Formula & Space group & System & experiment & Functional & Calculated bandgap energy [eV] \\
\hline
MgPd5Al4 & P4/mmm, no. 123 & - & - & HISS & 0.0 \\
Hf3TiN3 & R3m, no. 160 & - & - & HSEsol & 0.0 \\
Ta2WSiC4 & P3m1, no. 156 & (0001) in-plane biaxial strain of +1.6% & - & HSEsol & 0.0 \\
InSbO4 & Cmcm & - & - & DD-PBE0 & 3.5 \\
ordered K0.25Na0.25Li0.5BeP & C2/m, no. 12 & - & - & DFT-HSE06 & 2.0 \\
ordered AlP0.75Sb0.25 & P3m1, no. 156 & with the lattice vectors of Ga4P3Sb & - & PBE0-1/3 & 2.0 \\
KIrS2 & R3m, no. 160 & - & - & DFT (LDA) & 1.1 \\
BSeF & P3m1, no. 156 & - & - & rev-vdW-DF2 & 3.1 \\
In3BN3P & P3m1 & - & - & r2SCANh & 0.2 \\
GaAl3BAs5 & R3m, no. 160 & (0001) in-plane biaxial strain of +1.5% & - & DFT (LDA) & 0.2 \\
In2Te5 & I4/m, no. 87 & - & - & DFT-HSE06 & 1.7 \\
Nb2VCu2 & Fmmm, no. 69 & - & - & optB88-vdW & 0.0 \\
SrCu2SiS4 & I-42m, no. 121 & - & SrCu2SiS4 (trigonal): band gap 3.04 eV & DFT-PBEsol & 1.3 \\
Ba2Pd2Si3Ge3 & C2 & - & - & BLYP & 0.0 \\
Hf2GaC & R-3m, no. 166 & +1.5% strain applied along the [11-20] axis & - & HISS & 0.0 \\
TiRuFeGe & F-43m, no. 216 & - & - & DFT-HSE06 & 1.3 \\